Simulation summary

Calculations on AlB3N4 (space group P-43m) (-0.5% uniaxial strain along [110]) with GLLB-SC yield a computed band gap of 5.8 eV. With evGW@r2SCAN, we obtain for Cs$_2$SCl$_4$IBr (space group I4mm) a computed band gap of 3.8 eV. Calculations on La$_4$Se$_3$O (space group Pm$\bar{3}$m) with LDA yield a computed band gap of 0.0 eV. Calculations on BAl$_3$P$_2$Sb$_2$ (space group Cm) with r2SCAN yield a computed band gap of 0.0 eV. Calculations on CdCl2 (space group P3m1) with HSE06+D3(BJ) yield a computed band gap of 5.0 eV. Experimentally, CdCl2 (phase not stated) has a band gap of 6.7 eV (35 K, approximate, onset of interband transition above exciton peak, reflectance). With HSE06, we obtain for AgNi2VS4 (space group P-42m) (-1.2% uniaxial strain along [110]) (remark: doubtful) a computed band gap of 1.3 eV. With HSE03+SOC, we obtain for Ta$_2$NbSi (space group Ama2) a computed band gap of 0.0 eV. Calculations on Al$_3$NAs$_2$ (space group I$\bar{4}$m2) (biaxial ε$_∥$ = +4.5%, (001) plane) with HSE06 yield a computed band gap of 1.6 eV. Calculations on cubic RuScBa2O6 (space group Fm-3m) with PBEsol+DMFT (remark: not the ground state) yield a computed band gap of 1.1 eV. Calculations on HfNbN$_2$ (space group P6$_3$/mmc) (constrained to the HfZrN$_2$ lattice) with PBEsol+SOC yield a computed band gap of 0.0 eV. With mTASK, we obtain for Ba3In2O5Se (space group P4/mmm) a computed band gap of 1.6 eV. Calculations on ordered LiBa$_{0.5}$Ca$_{0.5}$Bi (space group P$\bar{3}$m1) with PBEsol (remark: doubtful: the gap is so narrow that the bands may be crossed or inverted) yield a computed band gap of 0.1 eV.